Computed values

DFT (r2SCAN) gives Pd1 Pr1 Si3 (I4mm, no. 107) (remark: 4f moments left out) a net spin moment of 0.00 μB/atom.
r2SCAN+rVV10 gives O5 Pd2 Sr3 (Immm, no. 71) a mass per unit volume of 6.37 g/cc, an energy above the convex hull of competing phases of 30 meV/atom, an energy of cohesion of 5.05 eV per atom and a total DOS at the Fermi energy of 0.06 per eV per atom.
hybrid DFT (HSE06) gives As1 Ga1 Si2 (R3m, no. 160) a theoretical electronic band gap of 1.31 eV.
DFT (r2SCAN) gives Nb3 O10 Pb2 Rb1 (Pc, no. 7) a theoretical electronic band gap of 1.98 eV. Experimentally, Nb3 O10 Pb2 Rb1 (P4/mmm) has a band gap of 2.6 eV.
hybrid DFT (HSE06) predicts that PbI2 (Pnma) has a theoretical smallest valence-to-conduction band separation at the same k-point of 3.05 eV. As measured, PbI2 (hexagonal, P-3m1) has a band gap of 2.32 eV (298 K).
DFT (r2SCAN) gives KBi2VO6 (R3) an electronic dielectric constant of 6.11, a wavenumber of the lowest optical phonon at the Γ point of 86 cm-1, a highest zone-centre vibrational frequency including the LO shift of 762 cm-1 and an average frequency of the IR-active modes of 113 cm-1.
DFT-LDA predicts that potassium isocyanate (R3m, no. 160) has a formation energy per atom of -1.11 eV per atom.
DFT (r2SCAN) predicts that CdPt3O6 (Cmmm) (remark: without LO-TO splitting) has a highest optical phonon frequency at Γ of 690 cm-1.
r2SCAN+rVV10 predicts that chalcopyrite cadmium germanium diphosphide has an effective hole mass m_h* along the direction of largest mass of 0.46 m₀, a VB1–VB2 splitting at the VBM of 0.23 eV, a minimum interband spacing to the next-higher band over near-edge electron states of 0.21 eV, a minimum splitting between the top two valence bands near the VBM of 0.16 eV, a magnitude of the exchange splitting of the conduction band edge of 0.00 eV and a depth of the highest opposite-spin valence state below the valence band maximum of 0.00 eV.
DFT (r2SCAN) predicts that Au1 F2 Rb1 (R-3m, no. 166) has a net spin moment of 0.00 μB/atom.
hybrid DFT (HSE06) gives O6 Sb1 Sn1 Y1 (P312, no. 149) a theoretical SOC-corrected band gap of 5.06 eV and an energy above the convex hull of competing phases of 11 meV/atom.
hybrid DFT (HSE06) predicts that As1 B3 P2 (R3m, no. 160) has a theoretical electronic band gap of 1.75 eV.
DFT (PBEsol) predicts that Al2 Ga3 O12 Sc3 (Ia-3d, no. 230) has a mean atomic volume of 10.3 Å³ per atom.
r2SCAN+rVV10 predicts that Au1 I3 K1 (C2/m, no. 12) has a formation energy per atom of -0.72 eV per atom.
r2SCAN, averaged at 300 K predicts that LiBO2 (I-42d) has an average effective mass of holes of 1.86 m₀.
DFT (r2SCAN) gives I1 Si1 Y2 (Fd-3m, no. 227) a net spin moment of 0.00 μB/atom.
hybrid DFT (HSE06) predicts that Ge1 Sb2 Se4 (R-3m, no. 166) has a theoretical electronic band gap of 0.41 eV.
r2SCAN+rVV10 predicts that As1 Ca2 (I4/mmm, no. 139) has a width of the photon-energy range with indefinite permittivity of 0.00 eV, a CIELAB chroma of 9, a CIE 1976 lightness (L*) of 59, a CIELAB red–green component of 2, a b* component in CIE L*a*b* color space of -9 and a solar absorptance α_s (flat surface) of 70 %.
DFT (r2SCAN) predicts that Mg2IrH3 (Cmmm) has a net spin moment of 0.00 μB/atom.
DFT (r2SCAN) predicts that Na2 P2 Rb2 Zn1 (R-3m, no. 166) has a mass per unit volume of 2.56 g/cc, an energy above the convex hull of competing phases of 42 meV/atom and an energy of cohesion of 2.16 eV per atom.
a learned potential, on a structure that the potential relaxed and DFT didn't predicts that H2 Tc1 Y2 (I4/mmm, no. 139) has a MLIP-relaxed volume (no DFT relaxation) of 15.13 Å³ per atom, a MLIP formation energy (MLIP-relaxed structure, no DFT relaxation) of -0.283 eV per atom and a MLIP energy above competing phases (MLIP-relaxed structure, no DFT relaxation) of 226 meV/atom.
r2SCAN+rVV10 predicts that Ga2 Pt1 Se4 (I4/m, no. 87) has a mean atomic volume of 23.4 Å³ per atom.
hybrid DFT (HSE06) gives KMgP (P63/mmc) a theoretical smallest valence-to-conduction band separation at the same k-point of 1.78 eV and a mass per unit volume of 1.90 g/cc.
a switching path (energies and Berry phases in r2SCAN) predicts that rhombohedral bismuth iron oxide (R3c, no. 161) has an intrinsic coercive field of 11.9 MV/cm.